Calculated properties

When an O atom (in C4H10O3P; bonded to P, and to Mo of the surface; accepting an H bond from O) of reacted BuPO3H2 (split into C4H10O3P (on Mo) and H (on O)) on Mo(110)-(2×1) with 0.5 ML of O in threefold hollow sites (θ = 0.55 nm⁻²) is calculated with r²SCAN on r²SCAN+rVV10 geometries (remark: other products may be lower), the Bader charge of O (ground state) is -1.47 e, the Bader charge of O (with the core hole, counting its charge) is -0.88 e and the adsorbate's gain of Bader electrons with the core hole (which overstates the charge transfer) is 0.34.
We ran r²SCAN on HSE06 geometries on Ti at the Hf position (Ti$_{Hf}$) in hafnon (HfO$_{4}$Si) (charge +1, spin 1/2, about C1 symmetry, nucleus: O with 1 Si at 1.61 Å and 2 Hf at 2.11 to 2.26 Å, 2.62 Å from the atom with the most spin) and found that its quadrupole coupling eQVzz/h of ¹⁷O is -2.19 MHz and its net spin on the atom (in its Voronoi cell) is 0.046 electrons.
We ran HSE06 hybrid DFT on an O vacancy with added S near the interface of amorphous HfO2 on amorphous In3GaZn2O8 (0.1 Å into the amorphous HfO2 from interface 1) (remark: one site in one model; a lower state of another sort isn't counted; a lower structure may be missing; includes a wider rearrangement of the stack; not checked against measurements) and found that its passivation reaction energy (negative if exothermic) exchanging atoms with orthorhombic S8 (Fermi level at mid-gap of amorphous In3GaZn2O8) is 0.15 eV and its passivation reaction energy (negative if exothermic) from H2S, releasing H2 (Fermi level at mid-gap of amorphous In3GaZn2O8) is 0.57 eV.
When gaseous BMe(OH) (name: hydroxo(methyl)boron) is calculated with binary-encounter-Bethe (BEB) theory on G0W0 levels//ωB97X-D3(BJ) (remark: not checked against measurements), the total electron-impact ionization cross section at 50 eV is 6.69 Å², the total electron-impact ionization cross section at 70 eV is 7.14 Å², the total electron-impact ionization cross section at 100 eV is 7.00 Å², the total electron-impact ionization cross section at 200 eV is 5.62 Å², the total electron-impact ionization cross section at 500 eV is 3.33 Å² and the total electron-impact ionization cross section at 1000 eV is 2.03 Å².
We ran r²SCAN+rVV10 on rev-vdW-DF2 geometries on an ordered monolayer of the phosphonic acid C7H9O3P (R-PO(OH)2 → RPO3H* + ½ H2, R = benzyl) on clean Ir(111) (5.24 molecules/nm², 2 per cell) (remark: not checked against measurements) and found that its work function of the uncoated surface is 5.63 eV.
We ran r²SCAN+rVV10 on the etch step Cl2(g) → 2 Cl (each on 3 Ni) (Cl2 breaking its Cl-Cl bond) on clean Ni(111) (cell area 0.83 nm²) (remark: not checked against measurements; no saddle was found) and found that its activation barrier (from the start of the path) is 0.00 eV.
When Er at the Pb position in clausthalite (PbSe) is calculated with HSE06 hybrid DFT, the distance from the Er atom to its nearest neighbour, Se (charge +1) is 2.89 Å and the displacement of the Er atom from the lattice site (charge +1) is 0.00 Å.
We ran r²SCAN on HSE06 geometries on the S–S complex (S$_{C}$–S$_{C}$) in cubic diamond (C) (charge -1, spin 1/2, about Cs symmetry, nucleus: S with 6 C at 1.66 to 2.10 Å and 1 S at 2.35 Å, part of the defect and with the most spin) (remark: the isotropic part lacks core polarization) and found that its isotropic ³³S hyperfine coupling a is 251 MHz and its axial ³³S hyperfine coupling b (A∥ = a + 2b) is 28.1 MHz.
We ran HSE06 ΔSCF on r²SCAN geometries on an In atom (neighbours O at 2.13, 2.15, 2.16, 2.20 and 2.22 Å; H at 1.88 Å; nearest metal Ga at 3.08 Å; 1.88 Å from the defect) at an O vacancy holding two H (charge +2; as one H on metal and a hydroxyl; the missing O was bonded to 2 In and 1 Ga; nearest metals In at 2.0 Å, In at 2.1 Å, Ga at 2.8 Å, Ga at 3.0 Å and Ga at 3.4 Å) in In-Ga-Zn oxide (amorphous, 3:2:1 metal atomic ratio) (remark: not checked against measurements; a learned potential made the glass; without the cell's charged background, about 0.2 eV higher per unit of positive charge) and found that its core-level In 3d binding-energy shift (relative to its element's mean in the defect-free film) is -0.14 eV.
When an O atom (bonded to 3 Ga; 1.52 Å from the defect) at an O vacancy (charge +2; the missing O was bonded to 1 In and 2 Ga; nearest metals Ga at 1.7 Å, Ga at 1.8 Å, In at 2.1 Å, Ga at 2.9 Å and Ga at 3.2 Å) in amorphous indium gallium oxide with an atomic In:Ga ratio of 1:1 is calculated with HSE06 on r²SCAN geometries (remark: such values missed their lab check; a learned potential made the glass; includes a lasting rearrangement of the glass), the quadrupole coupling C_Q of ¹⁷O is 4.85 MHz.
We ran r²SCAN+rVV10//rev-vdW-DF2 on the reaction COH* → OH* + C* on Al/Cu-terminated η2-CuAl(001) (axes b < c < a) (remark: not checked against measurements) and found that its reaction energy (each species adsorbed separately) is -1.52 eV.
We ran RPBE ΔSCF on r²SCAN+rVV10 geometries on a surface Co atom (bonded to 9 Co, and to Cl of the adsorbate; level with the adsorbate-free surface's top heavy atom; one of 11 alike) beside reacted SnCl4 (split into Sn (on Co) and 4 × Cl (on Co)) on clean Co(0001) (θ = 1.19 nm⁻²) (remark: its lab check passed, but had no case like this; its calibration, in a metal, may not carry over; other products may be lower; about the mean of a spin-split line) and found that its core-level Co 2p3/2 binding energy (from the Fermi level, calibrated to one measured line) is 778.08 eV.